Simulation summary

Task: estimate the HSE12 result for a (11-20) slab of Zr2O (P-3m1) (4.9 Å thin film).
Answer: N(E) within ~0.2 eV of E_F 0.580 states/eV per atom